Calculated properties

## W2C (tungsten semicarbide) in No. 162, chlorine trapped by the tungsten vacancy, 3 W and 5 C around the Cl atom, C of the host moved out of lattice position
r2SCAN+rVV10 on rescaled r2SCAN geometries results
remark: not checked against measurements
ZPE-uncorrected E_bind(Cl_i–vacancy) with attraction taken as positive: 3.91 eV
E_b(Cl–vacancy) for interstitial Cl (positive = bound, incl. r²SCAN ZPE): 3.90 eV

## Nb2N (diniobium nitride) in No. 162, chlorine trapped by the nitrogen vacancy, lowest in energy of the symmetry-distinct N sites, Cl–Nb coordination number 6
RPBE on rescaled r2SCAN geometries results
remark: not checked against measurements; the lowest interstitial has a host atom off its site, which may take a high barrier to reach; in the undisturbed crystal it would dissolve less, bind to vacancies more strongly and perhaps move faster
ZPE-uncorrected E_bind(Cl_i–vacancy) with attraction taken as positive: 2.17 eV
E_b(Cl–vacancy) for interstitial Cl (positive = bound, incl. r²SCAN ZPE): 2.17 eV

## HfB2 (hafnium diboride) in No. 191, chlorine trapped by the hafnium vacancy, Cl adjacent to 4 B and 2 Hf
r2SCAN results
remark: not checked against measurements
ZPE-uncorrected E_bind(Cl_i–vacancy) with attraction taken as positive: 7.57 eV
interstitial Cl–vacancy binding energy including zero-point energy (positive = attractive): 7.62 eV

## WN (tungsten mononitride) in No. 221, chlorine trapped by the nitrogen vacancy, Cl adjacent to 4 W and 8 N
r2SCAN results
remark: not checked against measurements; the lowest interstitial has a host atom off its site, which may take a high barrier to reach; in the undisturbed crystal it would dissolve less, bind to vacancies much more strongly and perhaps move faster
ZPE-uncorrected E_bind(Cl_i–vacancy) with attraction taken as positive: 3.10 eV
interstitial Cl–vacancy binding energy including zero-point energy (positive = attractive): 3.10 eV

## IrO2 (iridium dioxide) in No. 136, chlorine trapped by the iridium vacancy, nearest neighbors of Cl: 4 O
r2SCAN results
remark: not checked against measurements
ZPE-uncorrected E_bind(Cl_i–vacancy) with attraction taken as positive: 3.91 eV
interstitial Cl–vacancy binding energy including zero-point energy (positive = attractive): 3.92 eV

## Ta2C (tantalum hemicarbide) in No. 164, chlorine trapped by the tantalum vacancy, Cl adjacent to 3 Ta and 3 C
r2SCAN results
remark: not checked against measurements; the lowest interstitial has a host atom off its site, which may take a high barrier to reach; in the undisturbed crystal it would dissolve less, bind to vacancies more strongly and perhaps move faster
ZPE-uncorrected E_bind(Cl_i–vacancy) with attraction taken as positive: 5.97 eV
interstitial Cl–vacancy binding energy including zero-point energy (positive = attractive): 5.99 eV